Calculated properties

| Formula | Space group | Theory | Result |
|---|---|---|---|
| K2TeO3 | P-3 | HSE06 hybrid DFT | static dielectric constant 7 |
| LaZn9Al2 | I4_1/amd | DFT-LDA | formation energy -0.2 eV per atom |
| CdIn2Se4 | I-42m | r²SCAN+rVV10 | volume 28 Å³ per atom |
| MnN | R3m | HSE06 hybrid DFT | calculated band gap 0.0 eV |
| Zn3Ni4Sb2O12 | C2/c | r²SCAN+U | formation energy -1.6 eV per atom |
| CrMnB2 | Amm2 | r2SCAN meta-GGA | bulk modulus 259 GPa |
| ordered Ta0.2Nb0.8C | Immm | the Boltzmann equation for a metal (r²SCAN, scaled by Ziman's formula, with PBEsol's spin-orbit correction) | phonon-limited resistivity at 77 K by Ziman's formula in r2SCAN, with any correction for spin-orbit coupling 3.27 μΩ cm |
| hexagonal ZnIn2S4 | P-3m1 | r²SCAN+rVV10 | shear modulus 16 GPa; Young's modulus 43 GPa |